Calculations on NbIrSi [F-43m] with HSE06 (remark: doubtful) yield a hole effective mass (harmonic mean over directions) of 0.630 m_0.

Calculations on trigonal Hf2Sn3S10 [P-3m1, trigonal] with optB86b-vdW yield a hole effective mass (harmonic mean over directions) of 1.015 m_0.

With LMBJ, we obtain for trigonal AcScTeO6 [P312, trigonal] (remark: doubtful) a hole effective mass (harmonic mean over directions) of 2.132 m_0.

Calculations on RbAg3TeSe [P3m1] with LDA yield a hole effective mass (harmonic mean over directions) of 0.409 m_0, a polycrystalline shear modulus in the Voigt-Reuss-Hill approximation of 10.60 GPa, a VRH-averaged elastic modulus E of 26.69 GPa, a C11 of 46.69 GPa, a C12 of 16.39 GPa and a C13 of 14.19 GPa.

Calculations on trigonal Sc2GaAl3N6 [P3m1, trigonal] with r²SCAN yield a hole effective mass (harmonic mean over directions) of 0.696 m_0.

Calculations on monoclinic ordered Sb2Te2Se0.5S0.5 [P2/m, monoclinic] with TASK yield a hole effective mass (harmonic mean over directions) of 0.117 m_0.

Calculations on triclinic ordered CuIn0.5Al0.5Se0.5S1.5 [P1, triclinic] with r²SCAN yield a hole effective mass (harmonic mean over directions) of 0.552 m_0, a highest zone-center phonon frequency of the computed cell of 421.4 cm^-1 and a ΔH_mix relative to Cu2InAlS4 (I-4) and Cu2InAlSe4 (I-4) of 3.785 meV per atom.

Calculations on trigonal Ba3O2S [P-3m1, trigonal] with GGA-PBEsol yield a hole effective mass (harmonic mean over directions) of 0.852 m_0, a polycrystalline shear modulus in the Voigt-Reuss-Hill approximation of 30.35 GPa, a VRH-averaged elastic modulus E of 78.54 GPa, a C11 of 98.55 GPa and a C12 of 47.10 GPa.